Computed values

According to PBEsol at r2SCAN's lattice, H in an interstitial position in cuprite cuprous oxide (q = 0, D2d) has a mean separation of the defect's hydrogen atom from 4 neighbouring copper atoms of 1.817 angstrom.